r2SCANh run on Ba4HfO6 (space group R-3c) finished: calculated band gap = 4.28 eV
r2SCAN run on TmFe2Al (space group Pmma) (remark: 4f moments left out; the magnetic order is undecided) finished: maximum on-site magnetic moment = 2.47 μB, μ_0M_s = 0.74 T, magnitude of the spin polarisation P at the Fermi energy = 15 %, energy of the lowest non-ferromagnetic order relative to the ferromagnetic state = 2 meV per magnetic atom
r2SCAN run on Sc16Cu32Ga15Sb (space group Im-3m), without spin polarization finished: average volume per atom = 14.5 Å³/atom
r2SCANh run on Fe2GeO5 (space group P-1) finished: net spin moment = 0.00 μB per atom
HSE06 run on MgSc2Te4 (space group C2/m) finished: average volume per atom = 29.5 Å³/atom
r2SCAN run on Cd2GeTe4 (space group I-4) finished: K_0 = 28 GPa
r2SCAN+rVV10 run on BeSnSb2 (space group I-42d) finished: density ρ = 5.54 g cm⁻³, energy above the convex hull of competing phases = -18 meV per atom, cohesive energy = 3.26 eV atom⁻¹
r2SCAN run on Hf2VFeAl2 (space group Cmcm), (110) surface, slab: large finished: H adsorption energy (r2SCAN) = -0.92 eV, S adsorption energy (r2SCAN) = -3.07 eV, r2SCAN adsorption energy of H relative to that of S = 2.15 eV
RPBE run on CeMgPd (space group P-62m), (30-31) surface finished: RPBE ΔE_ads(*O) = -2.81 eV, RPBE-calculated adsorption energy E_ads for CO = -1.98 eV, E_ads(O) − E_ads(CO) (RPBE) = -0.834 eV
HSE06 with spin-orbit coupling where it matters, at 300 K run on CuCdAlS3 (space group C2221), carriers: holes finished: hole density-of-states effective mass (HSE06) = 4.36 m₀
rev-vdW-DF2 run on As3Se2 (space group R-3m) finished: calculated band gap = 0.00 eV [measured: As3Se2 (amorphous): optical gap 1.85 eV (film, unimplanted, optical absorption)]
r2SCAN run on Ca4In2N (space group I41/amd), (001) face finished: specific surface energy = 0.85 J/m²
r2SCAN run on HoFe4Al8 (space group I4/mmm) finished: density ρ = 5.31 g cm⁻³, energy above the convex hull of competing phases = -28 meV per atom, N(E_F) = 0.47 per eV per atom
r2SCAN run on scandium monogermanide (space group Pnma), (010) face finished: work function φ = 3.80 eV
r2SCAN+rVV10 run on TiSe5 (space group Cmcm) finished: average volume per atom = 24.4 Å³/atom
r2SCAN+rVV10 run on Pb15TaTe24 (space group P1) finished: G-modulus = 9 GPa, modulus of elasticity = 25 GPa